Relaxed structures from a DFT study of 4H-SiC (P63mc) with Cd on 1.56% of the C sites (7.6×10²⁰ cm⁻³); periodic array of neutral dopants, site beside 4 Si (hexagonal), at the undoped r2SCAN lattice

They can include metastable forms, forms that only their symmetry keeps from distorting, and reference structures, such as a clean host or a free molecule. Many lattices were held, and may come from another functional.

A doped cell (63 C, 1 Cd and 64 Si atoms), relaxed in r2SCAN on the undoped crystal's lattice:
128
Lattice="0 0 10.0772 12.3113 0 0 -6.1556 10.6619 0" pbc="T T T"
Si 3.088 0.005 0.007
Si 6.146 0.005 0.007
Si -1.539 2.664 0.002
Si 1.548 2.672 0.007
Si 4.617 2.665 0.002
Si 7.686 2.672 0.007
Si -3.078 5.331 0.002
Si 0.001 5.331 0.002
Si 3.077 5.32 0.007
Si 6.157 5.32 0.007
Si -4.618 7.997 0.002
Si -1.539 7.997 0.002
Si 1.54 7.997 0.002
C 0.064 0.037 1.783
C 9.169 0.037 1.783
C 4.617 7.923 1.783
C 3.086 0.001 1.891
C 6.148 0.001 1.891
C 1.544 2.672 1.891
C 4.617 2.665 1.887
C 7.69 2.672 1.891
C 10.772 2.66 1.896
C -3.078 5.331 1.891
C 0 5.331 1.891
C 3.075 5.324 1.891
C 6.159 5.324 1.891
C -1.539 7.996 1.891
C 1.543 7.999 1.896
C 7.69 7.999 1.896
Si 4.617 9.773 2.091
Si 0.009 1.771 2.506
Si 3.08 1.778 2.518
Si 6.154 1.778 2.518
Si 9.224 1.771 2.506
Si -1.539 4.441 2.522
Si 1.539 4.442 2.521
Si 4.617 4.44 2.518
Si 7.695 4.442 2.521
Si -3.079 7.109 2.522
Si 0.001 7.109 2.522
Si 3.088 7.103 2.506
Si 6.145 7.103 2.506
Si -4.617 9.785 2.506
Si -1.539 9.773 2.521
Si 1.54 9.785 2.506
Cd 4.617 9.773 4.344
C 0.029 1.832 4.408
C 3.084 1.78 4.415
C 6.15 1.78 4.415
C 9.204 1.832 4.408
C -1.539 4.444 4.416
C 1.534 4.445 4.412
C 4.617 4.436 4.415
C 7.7 4.445 4.412
C -3.076 7.107 4.416
C -0.002 7.107 4.416
C 3.045 7.055 4.408
C 6.188 7.055 4.408
C -4.554 9.771 4.408
C -1.539 9.767 4.412
C 1.477 9.771 4.408
Si 3.113 0.005 5.042
Si 6.12 0.005 5.042
Si -1.539 2.67 5.039
Si 1.561 2.693 5.042
Si 4.617 2.665 5.041
Si 7.672 2.693 5.042
Si -3.076 5.332 5.041
Si -0.002 5.332 5.041
Si 3.065 5.298 5.042
Si 6.169 5.298 5.042
Si -4.613 7.994 5.039
Si -1.539 7.994 5.041
Si 1.535 7.994 5.039
Si 0.298 0.172 5.203
Si 8.936 0.172 5.203
Si 4.617 7.652 5.203
C 3.089 0.001 6.928
C 6.145 0.001 6.928
C -1.539 2.667 6.923
C 1.545 2.675 6.928
C 4.617 2.665 6.931
C 7.688 2.675 6.928
C -3.077 5.331 6.929
C -0.001 5.331 6.929
C 3.073 5.321 6.928
C 6.16 5.321 6.928
C -4.615 7.995 6.923
C -1.539 7.995 6.929
C 1.537 7.995 6.923
C 0.046 0.027 7.026
C 9.187 0.027 7.026
C 4.617 7.943 7.026
Si 1.584 0.914 7.594
Si 4.617 0.889 7.567
Si 7.65 0.914 7.594
Si 10.772 0.902 7.568
Si 0.002 3.556 7.561
Si 3.078 3.554 7.567
Si 6.155 3.554 7.567
Si 9.231 3.556 7.561
Si -1.539 6.219 7.561
Si 1.539 6.216 7.561
Si 4.617 6.167 7.594
Si 7.695 6.216 7.561
Si -3.075 8.886 7.561
Si -0.003 8.886 7.561
Si 3.066 8.878 7.568
Si 6.167 8.878 7.568
C 1.583 0.914 9.45
C 7.65 0.914 9.45
C 10.772 0.897 9.443
C 4.617 6.168 9.45
C 3.07 8.88 9.443
C 6.163 8.88 9.443
C 4.617 0.891 9.456
C 0.002 3.553 9.456
C 3.08 3.553 9.456
C 6.154 3.553 9.456
C 9.231 3.553 9.456
C -1.539 6.219 9.455
C 1.541 6.218 9.456
C 7.693 6.218 9.456
C -3.078 8.887 9.456
C 0 8.887 9.456
Si 0.035 0.02 10.017
Si 9.199 0.02 10.017
Si 4.617 7.956 10.017

A doped cell (63 C, 1 Cd and 64 Si atoms), relaxed in r2SCAN on the undoped crystal's lattice:
128
Lattice="0 0 10.0772 12.3113 0 0 -6.1556 10.6619 0" pbc="T T T"
Si 6.156 0.002 0.002
Si 4.618 2.666 0.006
Si 7.694 2.666 0.006
Si 0 5.333 0.002
Si 3.08 5.33 0.002
Si 6.156 5.33 0.006
Si 9.232 5.33 0.002
Si -1.537 7.995 0.002
Si 1.537 7.995 0.002
Cd 0 0 1.861
C 3.161 0.009 1.882
C 6.156 0.005 1.884
C 9.15 0.009 1.882
C 1.588 2.733 1.882
C 4.62 2.667 1.894
C 7.691 2.667 1.894
C 10.723 2.733 1.882
C 0 5.338 1.89
C 3.082 5.328 1.884
C 6.156 5.327 1.894
C 9.229 5.328 1.884
C 4.583 7.92 1.882
C 7.729 7.92 1.882
C -1.533 7.993 1.89
C 1.533 7.993 1.89
Si 3.085 1.781 2.53
Si 6.156 1.777 2.521
Si 9.226 1.781 2.53
Si 4.617 4.442 2.521
Si 7.694 4.442 2.521
Si -1.559 4.478 2.519
Si 1.559 4.478 2.519
Si -3.057 7.073 2.519
Si 0 7.108 2.521
Si 3.057 7.073 2.519
Si 6.156 7.1 2.53
Si -1.498 9.773 2.519
Si 1.498 9.773 2.519
Si 0 2.13 2.648
Si -4.311 9.597 2.648
Si 4.311 9.597 2.648
C 3.074 1.775 4.423
C 6.156 1.776 4.417
C 9.238 1.775 4.423
C 4.616 4.443 4.417
C 7.695 4.443 4.417
C -1.543 4.456 4.411
C 1.543 4.456 4.411
C -3.068 7.097 4.411
C 0 7.108 4.415
C 3.068 7.097 4.411
C 6.156 7.113 4.423
C -1.525 9.771 4.411
C 1.525 9.771 4.411
C 0 1.84 4.488
C -4.562 9.742 4.488
C 4.562 9.742 4.488
Si 0 0 4.991
Si 6.156 0.001 5.045
Si 4.618 2.666 5.041
Si 7.693 2.666 5.041
Si 0 5.334 5.041
Si 3.079 5.33 5.045
Si 6.156 5.33 5.041
Si 9.232 5.33 5.045
Si -1.536 7.995 5.041
Si 1.536 7.995 5.041
Si -1.552 2.696 5.062
Si 1.552 2.696 5.062
Si -4.597 7.97 5.062
Si 4.597 7.97 5.062
Si -3.045 10.658 5.062
Si 3.045 10.658 5.062
C 0 0 6.906
C 6.156 0.001 6.932
C -1.549 2.688 6.927
C 1.549 2.688 6.927
C 4.619 2.667 6.93
C 7.692 2.667 6.93
C 0 5.333 6.929
C 3.079 5.33 6.932
C 6.156 5.328 6.93
C 9.232 5.33 6.932
C -4.603 7.976 6.927
C -1.537 7.995 6.929
C 1.537 7.995 6.929
C 4.603 7.976 6.927
C -3.053 10.66 6.927
C 3.053 10.66 6.927
Si 1.573 0.908 7.5
Si 10.738 0.908 7.5
Si 6.156 8.845 7.5
Si 4.625 0.894 7.568
Si 7.687 0.894 7.568
Si 0 3.557 7.557
Si 3.086 3.558 7.568
Si 6.156 3.554 7.563
Si 9.225 3.558 7.568
Si -1.54 6.219 7.561
Si 1.54 6.219 7.561
Si 4.617 6.21 7.568
Si 7.694 6.21 7.568
Si -3.075 8.883 7.557
Si 0 8.886 7.561
Si 3.075 8.883 7.557
C 1.592 0.919 9.366
C 10.72 0.919 9.366
C 6.156 8.824 9.366
C 4.623 0.892 9.456
C 7.688 0.892 9.456
C 0 3.555 9.454
C 3.084 3.558 9.456
C 6.156 3.554 9.458
C 9.228 3.558 9.456
C -1.54 6.219 9.454
C 1.54 6.219 9.454
C 4.616 6.212 9.456
C 7.695 6.212 9.456
C -3.077 8.884 9.454
C 0 8.886 9.454
C 3.077 8.884 9.454
Si 0 0 9.678
Si 3.084 0 10.068
Si 9.227 0 10.068
Si -1.542 2.671 10.068
Si 1.542 2.671 10.068
Si -4.614 7.991 10.068
Si 4.614 7.991 10.068

A doped cell (63 C, 1 Cd and 64 Si atoms, net moment 2 μB), relaxed in r2SCAN on the undoped crystal's lattice:
128
Lattice="0 0 10.0772 12.3113 0 0 -6.1556 10.6619 0" pbc="T T T"
Si 3.088 0.005 0.008
Si 6.146 0.005 0.008
Si -1.539 2.664 0.003
Si 1.548 2.672 0.008
Si 4.617 2.665 0.002
Si 7.686 2.672 0.008
Si -3.078 5.331 0.002
Si 0.001 5.331 0.002
Si 3.077 5.32 0.008
Si 6.156 5.32 0.008
Si -4.618 7.997 0.003
Si -1.539 7.997 0.002
Si 1.54 7.997 0.003
C 0.064 0.037 1.784
C 9.169 0.037 1.784
C 4.617 7.922 1.784
C 3.086 0.001 1.891
C 6.148 0.001 1.891
C 1.544 2.672 1.891
C 4.617 2.665 1.888
C 7.69 2.672 1.891
C 10.772 2.66 1.897
C -3.078 5.331 1.891
C 0 5.331 1.891
C 3.075 5.324 1.891
C 6.159 5.324 1.891
C -1.539 7.996 1.891
C 1.543 7.999 1.897
C 7.69 7.999 1.897
Si 4.617 9.773 2.086
Si 0.01 1.771 2.507
Si 3.08 1.778 2.518
Si 6.153 1.778 2.518
Si 9.223 1.771 2.507
Si -1.539 4.441 2.522
Si 1.539 4.443 2.521
Si 4.617 4.44 2.518
Si 7.695 4.443 2.521
Si -3.079 7.109 2.522
Si 0.001 7.109 2.522
Si 3.088 7.102 2.507
Si 6.146 7.102 2.507
Si -4.616 9.785 2.507
Si -1.539 9.773 2.521
Si 1.539 9.785 2.507
Cd 4.617 9.773 4.338
C 0.033 1.834 4.41
C 3.084 1.78 4.415
C 6.15 1.78 4.415
C 9.201 1.834 4.41
C -1.539 4.444 4.416
C 1.534 4.445 4.412
C 4.617 4.436 4.415
C 7.7 4.445 4.412
C -3.076 7.107 4.416
C -0.002 7.107 4.416
C 3.045 7.051 4.41
C 6.188 7.051 4.41
C -4.551 9.773 4.41
C -1.539 9.767 4.412
C 1.474 9.773 4.41
Si 3.115 0.003 5.04
Si 6.118 0.003 5.04
Si -1.539 2.669 5.039
Si 1.56 2.696 5.04
Si 4.617 2.665 5.042
Si 7.673 2.696 5.04
Si -3.076 5.332 5.04
Si -0.002 5.332 5.04
Si 3.062 5.297 5.04
Si 6.172 5.297 5.04
Si -4.613 7.994 5.039
Si -1.539 7.995 5.04
Si 1.536 7.994 5.039
Si 0.294 0.17 5.199
Si 8.94 0.17 5.199
Si 4.617 7.657 5.199
C 3.089 0.001 6.928
C 6.144 0.001 6.928
C -1.539 2.668 6.923
C 1.545 2.675 6.928
C 4.617 2.665 6.932
C 7.688 2.675 6.928
C -3.077 5.331 6.929
C -0.001 5.331 6.929
C 3.073 5.321 6.928
C 6.161 5.321 6.928
C -4.615 7.995 6.923
C -1.539 7.996 6.929
C 1.537 7.995 6.923
C 0.047 0.027 7.024
C 9.187 0.027 7.024
C 4.617 7.942 7.024
Si 1.584 0.914 7.595
Si 4.617 0.89 7.567
Si 7.65 0.914 7.595
Si 10.772 0.902 7.568
Si 0.002 3.556 7.562
Si 3.079 3.553 7.567
Si 6.155 3.553 7.567
Si 9.231 3.556 7.562
Si -1.539 6.219 7.561
Si 1.539 6.217 7.562
Si 4.617 6.168 7.595
Si 7.695 6.217 7.562
Si -3.075 8.886 7.562
Si -0.003 8.886 7.562
Si 3.066 8.878 7.568
Si 6.167 8.878 7.568
C 10.772 0.897 9.444
C 3.07 8.881 9.444
C 6.163 8.881 9.444
C 1.583 0.914 9.45
C 4.617 0.89 9.456
C 7.65 0.914 9.45
C 0.002 3.553 9.457
C 3.08 3.553 9.456
C 6.154 3.553 9.456
C 9.231 3.553 9.457
C -1.539 6.219 9.455
C 1.541 6.218 9.457
C 4.617 6.169 9.45
C 7.692 6.218 9.457
C -3.078 8.887 9.457
C 0 8.887 9.457
Si 0.035 0.02 10.018
Si 9.199 0.02 10.018
Si 4.617 7.956 10.018
